Calculated properties

crystal; system; theory; remark; result
5-layer stack of WS2 in AbA CaC AcA BaB AbA stacking; sites lettered from the bottom, anions in capitals; DFT (LDA); not checked against measurements; "lattice constant (fixed at the lone layer's) 3.131 Å; electrostatic potential step (vacuum above minus below) 158.6 mV; out-of-plane 2D polarization (positive upward) 1.404 pC/m"
a 4-layer stack of MoSe2 in AbA BcB CaC AcA stacking; sites lettered from the bottom, anions in capitals; DFT (LDA); not checked against measurements; "lattice constant (fixed at the lone layer's) 3.244 Å; electrostatic potential step (vacuum above minus below) -138.4 mV; out-of-plane 2D polarization (positive upward) -1.225 pC/m"
parallel-stacked bilayer H-MoTe2 sliding from AbA BcB to AbA CaC; at +4% biaxial strain, sites lettered from the bottom, anions in capitals; DFT (LDA); not checked against measurements; "lattice constant (fixed at the lone layer's with this strain) 3.603 Å; change in the electrostatic potential step (vacuum above minus below) 188.5 mV; switchable 2D polarization (half the magnitude of the change in the vertical dipole per area) 0.835 pC/m; sliding barrier 33.90 meV per unit cell; sliding barrier per area 3.015 meV/Å²; peak interlayer shear stress 743 MPa"
an antiparallel bilayer of PtS2 on GaS sliding from AbbA BaC to AbbA CbA stacking; sites lettered from the bottom, anions in capitals, strained to a common lattice; rev-vdW-DF2; not checked against measurements; "lattice constant 3.573 Å; change in the electrostatic potential step (vacuum above minus below) -110.0 mV; switchable 2D polarization (half the magnitude of the change in the vertical dipole per area) 0.487 pC/m"
AbA BaB AbA BaB polytype of 4-layer MoS2; sites lettered from the bottom, anions in capitals; r2SCAN+rVV10; -; lattice constant (fixed at the lone layer's) 3.171 Å
3-layer WSe2 slab with the stacking sequence AbA-CaC-AbA; sites lettered from the bottom, anions in capitals; rev-vdW-DF2; not checked against measurements; "lattice constant (fixed at the lone layer's) 3.299 Å; interlayer binding energy (per interface) 22.38 meV/Å²; electrostatic potential step (vacuum above minus below) 0.0 mV; out-of-plane 2D polarization (positive upward) 0.000 pC/m"
a stack of WS2, MoS2 and WS2 (bottom to top) in AbA BaB AbA stacking; sites lettered from the bottom, anions in capitals, strained to a common lattice; rev-vdW-DF2; not checked against measurements; "lattice constant 3.168 Å; interlayer binding energy (per interface) 22.80 meV/Å²; electrostatic potential step (vacuum above minus below) 0.0 mV; out-of-plane 2D polarization (positive upward) 0.000 pC/m"
bilayer of H-MoSTe (S-Mo-Te from the bottom) on WSe2 sliding from AbA BaB to AbA CbC stacking; sites lettered from the bottom, anions in capitals, strained to a common lattice; rev-vdW-DF2; not checked against measurements; "lattice constant 3.319 Å; change in the electrostatic potential step (vacuum above minus below) -51.9 mV; switchable 2D polarization (half the magnitude of the change in the vertical dipole per area) 0.230 pC/m"
4-layer stack of MoSi2N4 in AbBcBbA BcCaCcB AbBcBbA BcCaCcB stacking; sites lettered from the bottom, anions in capitals; rev-vdW-DF2; not checked against measurements; "lattice constant (fixed at the lone layer's) 2.903 Å; interlayer binding energy (per interface) 22.92 meV/Å²; electrostatic potential step (vacuum above minus below) 136.0 mV; out-of-plane 2D polarization (positive upward) 1.204 pC/m"
two-dimensional α-type In2Se3 monolayer; relaxed from a polar start, fourfold metal below and sixfold above; DFT (LDA); "not checked against measurements; another form is lower than the polar one"; "lattice constant 3.984 Å; thickness between its outer atomic planes 6.70 Å; height of the middle anion above the metals' mean 0.426 Å; out-of-plane 2D polarization (positive upward) -11.19 pC/m; electrostatic potential step (vacuum above minus below) -1.264 V"
5-layer stack of BN in Ab Bc Ca Bc Ab stacking; sites lettered from the bottom, anions in capitals; r2SCAN+rVV10; -; "lattice constant (fixed at the lone layer's) 2.498 Å; electrostatic potential step (vacuum above minus below) 0.0 mV; out-of-plane 2D polarization (positive upward) 0.000 pC/m"
bilayer of WSSe (S-W-Se from the bottom) on WSe2 sliding from AbA BaB to AbA CbC stacking; sites lettered from the bottom, anions in capitals, strained to a common lattice; optB86b-vdW; not checked against measurements; "lattice constant 3.262 Å; change in the electrostatic potential step (vacuum above minus below) -13.0 mV; switchable 2D polarization (half the magnitude of the change in the vertical dipole per area) 0.058 pC/m"
bilayer of MoSSe (S-Mo-Se from the bottom) sliding from AbA BaB to AbA CbC stacking; sites lettered from the bottom, anions in capitals; rev-vdW-DF2; not checked against measurements; "lattice constant (fixed at the lone layer's) 3.228 Å; change in the electrostatic potential step (vacuum above minus below) -22.2 mV; switchable 2D polarization (half the magnitude of the change in the vertical dipole per area) 0.098 pC/m"
parallel bilayer of Bi2Se3 on InSe sliding from AbbA BcAbC to AbbA CaBcA stacking; sites lettered from the bottom, anions in capitals, strained to a common lattice; optB86b-vdW; not checked against measurements; "lattice constant 4.083 Å; change in the electrostatic potential step (vacuum above minus below) 19.9 mV; switchable 2D polarization (half the magnitude of the change in the vertical dipole per area) 0.088 pC/m"
antiparallel vdW heterojunction of 1L PtSe2 on 1L HfS2 during interlayer slip from AbC-AcB to AbC-BaC; sites lettered from the bottom, anions in capitals, strained to a common lattice; DFT (LDA); not checked against measurements; "lattice constant 3.620 Å; change in the electrostatic potential step (vacuum above minus below) -127.0 mV; switchable 2D polarization (half the magnitude of the change in the vertical dipole per area) 0.562 pC/m; sliding barrier (out of AbC AcB stacking) 26.20 meV per unit cell; sliding barrier per area (out of AbC AcB stacking) 2.309 meV/Å²; sliding barrier (out of AbC BaC stacking) 4.58 meV per unit cell"
antiparallel bilayer of WSi2N4 sliding from AbBcBbA BaAcAaB to AbBcBbA CbBaBbC stacking; sites lettered from the bottom, anions in capitals; r2SCAN+rVV10; -; lattice constant (fixed at the lone layer's) 2.895 Å
an antiparallel bilayer of HfSe2 sliding from AbC AcB to AbC BaC stacking; under a vertical pressure of 1 GPa, sites lettered from the bottom, anions in capitals; r2SCAN+rVV10; not checked against measurements; "lattice constant (fixed at the lone layer's) 3.748 Å; change in the electrostatic potential step (vacuum above minus below) -141.2 mV; switchable 2D polarization (half the magnitude of the change in the vertical dipole per area) 0.625 pC/m; sliding barrier 19.22 meV per unit cell; sliding barrier per area 1.579 meV/Å²; peak interlayer shear stress 365 MPa"
antiparallel ZrSe2 bilayer undergoing an interlayer translation from the AbC AcB to the AbC BaC registry; sites lettered from the bottom, anions in capitals; rev-vdW-DF2; not checked against measurements; "lattice constant (fixed at the lone layer's) 3.768 Å; change in the electrostatic potential step (vacuum above minus below) -178.7 mV; switchable 2D polarization (half the magnitude of the change in the vertical dipole per area) 0.791 pC/m; 2D elastic constant C11 of one layer 67.3 N/m; 2D elastic constant C12 of one layer 12.7 N/m"
pair of identically oriented GaS monolayers undergoing interlayer slip from AbbA BccB to AbbA CaaC stacking; sites lettered from the bottom, anions in capitals; r2SCAN+rVV10; -; lattice constant (fixed at the lone layer's) 3.576 Å
3-layer stack of InSe in AbbA BccB AbbA stacking; sites lettered from the bottom, anions in capitals; r2SCAN+rVV10; -; lattice constant (fixed at the lone layer's) 4.005 Å
parallel bilayer of H-WTe2 on H-MoTe2 sliding from AbA BcB to AbA CaC stacking; sites lettered from the bottom, anions in capitals, strained to a common lattice; rev-vdW-DF2; not checked against measurements; "lattice constant 3.527 Å; change in the electrostatic potential step (vacuum above minus below) 114.2 mV; switchable 2D polarization (half the magnitude of the change in the vertical dipole per area) 0.505 pC/m"
parallel-oriented vdW heterobilayer of SnS2 on GaSe whose stacking order changes from AbbA BcA to AbbA CaB by in-plane translation; sites lettered from the bottom, anions in capitals, strained to a common lattice; DFT (LDA); not checked against measurements; "lattice constant 3.664 Å; change in the electrostatic potential step (vacuum above minus below) 109.5 mV; switchable 2D polarization (half the magnitude of the change in the vertical dipole per area) 0.485 pC/m; sliding barrier (out of AbbA BcA stacking) 22.66 meV per unit cell; sliding barrier per area (out of AbbA BcA stacking) 1.949 meV/Å²; sliding barrier (out of AbbA CaB stacking) 12.21 meV per unit cell"
single-layer In2S3 with an α-In2Se3-type structure; at +4% biaxial strain, relaxed from a polar start, fourfold metal below and sixfold above; DFT-PBEsol; not checked against measurements; "lattice constant 4.015 Å; thickness between its outer atomic planes 6.14 Å; height of the middle anion above the metals' mean 0.421 Å; out-of-plane 2D polarization (positive upward) -12.55 pC/m; electrostatic potential step (vacuum above minus below) -1.418 V; mean in-plane 2D stress (positive if tensile) 3.79 N/m"
antiparallel bilayer of ZrS2 on GaSe sliding from AbbA BaC to AbbA CbA stacking; sites lettered from the bottom, anions in capitals, strained to a common lattice; optB86b-vdW; not checked against measurements; "lattice constant 3.713 Å; change in the electrostatic potential step (vacuum above minus below) -10.3 mV; switchable 2D polarization (half the magnitude of the change in the vertical dipole per area) 0.046 pC/m"